DFT results

Within vdW-DF2, VSi$_{2}$ (vanadium disilicide) (No. 70) ((100) plane strained biaxially by -1.5%) (remark: without LO-TO splitting) is found to have a maximum zone-center phonon frequency (no LO-TO splitting) of 453 cm^-1.
Ta$_{2}$PtPd (No. 38) was studied in optB88-vdW (remark: doubtful: it includes the strain energy of another functional's geometry), where its formation energy per atom equals -0.37 eV per atom.
Within PET-OMAD-S+D3(BJ) (machine-learned potential), epsilon-indium(II) selenide (under uniaxial strain of +0.8% in the [0001] direction) is found to have a minimum optical phonon frequency ω$_{min}$ at the Γ point (imaginary modes negative) of 22.50 cm^-1.
Within r²SCAN, ScCuGe (No. 189) (remark: doubtful) is found to have an ab-plane electron-phonon resistivity at 300 K of 62.09 micro-ohm cm, a phonon-limited resistivity along the c axis at 300 K of 22.47 micro-ohm cm, an e-ph coupling constant of 0.109 and an electron MFP at 300 K of 14.72 nm.
Within GFN1-xTB (tight binding), GaAl$_{2}$P$_{3}$ (No. 44) ((001) plane strained biaxially by +2%) is found to have a cell volume per atom of 22.2 Å³ per atom.
Sn3SeS5 (P3m1) was studied in rVV10, where its cell volume per atom equals 24.1 Å³ per atom.
Within r²SCAN, Ti$_{6}$PtSn$_{2}$ (No. 189) is found to have a unit-cell edge length a of 7.559 angstrom, a c-axis length of 3.291 angstrom, a D$_{calc}$ of 7.340 g/cm3 and a mean nearest-neighbour distance of 2.718 angstrom.
Ta$_{3}$Sn (No. 123) was studied in N12, where its formation energy per atom equals -0.04 eV per atom.